First-principles data

trigonal Cu3FrS2 (P-3m1, No. 164), Li_i^0 defect, relative to the pure elements, supercell of 36 atoms
functional: hybrid DFT (HSE06)
remark: doubtful: it includes the strain energy of another functional's geometry
defect formation energy: 0.81 eV